Calculated properties

## Cd5S4Se (I4/m), -2% uniaxial strain parallel to [001]
vdW-DF-C09 results
V/N: 20.3 A^3/atom

## hexagonal boron nitride, -1.2% uniaxial strain parallel to [1-100]
rev-vdW-DF2 results
calculated E_gap: 3.52 eV
expt.: unstrained BN (hexagonal, P63/mmc): band gap = 6.4 eV (approximate)

## BaVO2H (P4/mmm)
DFT-PBEsol results
E_f: -2.04 eV per atom

## W5Si3 (pentatungsten trisilicide) (I4/mcm)
DFT-PBEsol results
density of states N(E) averaged over approximately E_F ± 0.4 eV: 0.567 states/eV per atom

## Ca2Pt2Zn (Immm)
r2SCAN+SOC results
E_f: -0.92 eV per atom

## PbCa2CuSi2O8 (P-3m1), using the BaCa2CuSi2O8 cell parameters
DFT-HSE06 results
total magnetic moment per atom: 0.07 μB/atom

## FePb2C6P6 (P-3)
rVV10 results
lattice parameter along the a axis: 7.780 Å
lattice constant c: 6.611 Å
crystal density: 3.490 g/cc
average nearest-neighbor distance ⟨d_NN⟩: 1.817 Å

## TiNb4C4 (I4/m), +1% uniaxial strain parallel to [110]
optB86b-vdW results
density of states N(E) averaged over approximately E_F ± 0.2 eV: 0.485 states/eV per atom

## C2Cl2FNS (P212121), +2.4% biaxial strain in the (001) plane
rVV10 results
elastic strain energy: 0.992 meV per atom
mean in-plane normal stress in the tension-positive convention: 0.305 GPa

## Mn2Ag3Al (P4mm)
PET-OMat-S (machine-learned potential) results
elastic tensor component C44: 52.98 GPa
isotropic Poisson ratio (VRH): 0.325
longitudinal acoustic velocity (polycrystalline average): 4.184 km/s
isotropic aggregate V_S: 2.129 km/s
Θ_D (elastic): 281.2 K

## wurtzite aluminum arsenide, -2% uniaxial strain parallel to [0001]
DFT-PBEsol results
directional harmonic mean hole mass ⟨1/m_h*⟩⁻¹: 0.269 m_0
elastic strain energy: 3.873 meV per atom
tension-positive uniaxial stress: -2.662 GPa

## TiSnN2H2 (P4mm)
DFT-r2SCAN results
crystal density: 5.107 g/cc
average nearest-neighbor distance ⟨d_NN⟩: 2.113 Å
lattice parameter along the a axis: 3.592 Å
lattice constant c: 4.955 Å
mean bond length between the Sn site and its 8 nearest neighbours: 2.216 Å

## Ca2Al2Te5 (P-3m1), biaxially strained by -1.6% in the (0001) plane
HSE03 results
calculated minimum vertical band gap: 1.013 eV

## TiWN (P4/nmm)
SevenNet-l3i5 (machine-learned potential) results
remark: without LO-TO splitting
highest phonon wavenumber at q = 0 (without LO–TO splitting): 745 cm⁻¹

## W5MoN6 (P3m1)
BEEF-vdW results
V/N: 11.9 A^3/atom

## BeCaO2 (I-42d)
DFT-HSE06 results
E_f: -2.78 eV per atom